Calculated properties

1. tetragonal ordered MgSn0.5Si0.5N2 (space group I-42m): r2SCAN+rVV10 computed largest energy gap near the Fermi level 1.820 eV, computed HOMO-LUMO gap 1.820 eV
2. orthorhombic FeNi2 (space group Cmcm), (001) face, 5.2 Å slab: EAM (force field) γ_surf 1.8 J/m2
3. CaMg2S3 (space group Immm), neutral Cu interstitial, 30-atom cell: hybrid DFT (HSE06) computed largest energy gap near the Fermi level 3.871 eV, computed HOMO-LUMO gap 0.000 eV
4. La2IrAg (space group R-3m), (11-20) surface, 4.2 Å film: SG4 E_vac − EF 2.9 eV
5. trigonal Rh3Zn2Zr (space group P-3m1): DFT (PBEsol) D(E) averaged from about 0.4 eV below to about 0.4 eV above EF 0.371 states/eV per atom, Hill-averaged shear modulus GH 70.14 GPa, VRH-averaged elastic modulus E 187.9 GPa, elastic stiffness coefficient c11 300.7 GPa, elastic stiffness coefficient c12 149.5 GPa, elastic stiffness coefficient c13 131.8 GPa
6. tetragonal AgCu3 (space group P4/nmm), (101) face, 8.0 Å slab: DFT (r2SCAN) D(E) averaged from about 0.2 eV below to about 0.2 eV above EF 0.321 states/eV per atom
7. trigonal AgNbS4Ta (space group P3m1), nanosheet, 2-layer stack: rVV10 D(E) averaged from about 0.2 eV below to about 0.2 eV above EF 0.441 states/eV per atom
8. Cr2Ti2NbN5 (space group I4mm), neutral Cr vacancy (site 2 of 2), 50-atom cell, from the pure elements: DFT (r2SCAN) (remark: not the ground state) ΔEf 1.0 eV
9. monoclinic Ca2Rh2Sb (space group C2/c), (100) face, 14.4 Å slab: DFT (PBEsol) D(E) averaged from about 0.2 eV below to about 0.2 eV above EF 0.400 states/eV per atom
10. hexagonal Ga3Hf3Sb3Ti7 (space group P-62m), substitutional indium impurity at the antimony site, 1 of 6 replaced: vdW-DF3-opt1 D(E) averaged from about 0.4 eV below to about 0.4 eV above EF 0.779 states/eV per atom
11. GeO6Pd2, substitutional fluorine impurity at the oxygen site (next to 2 Ge and 1 Pd) in a sheet, 1 of 30 replaced: hybrid DFT (HSE06) E_vac − E_VBM 8.3 eV
12. trigonal LaMgZn (space group P31m), substitutional lithium impurity at the zinc site (next to 6 La and 3 Mg), 1 of 9 replaced: MS0 (remark: doubtful: it includes the strain energy of another functional's geometry) substitutional energy 0.9 eV